DFT results

Task: estimate the r2SCAN meta-GGA result for MgScB4 (Pmmm) (remark: doubtful: it includes the strain energy of another functional's geometry).
Answer: energy of mixing from MgB2 and ScB2 in the P6/mmm structure -6.648 meV/atom